Calculated properties

crystal; system; theory; remark; log10 of the stability constant at 25 °C
solution equilibrium [Ti(H2O)6]^3+ + C5H7O2^- <=> [Ti(C5H7O2)(H2O)4]^2+ + 2 H2O with water as the solvent; ligand, in any protonation state: acetylacetonate; ωB97M-V/C-PCM//B3LYP-D4 with no outer waters; the same calculation in ωB97M-V/SMD missed its lab check; 33.6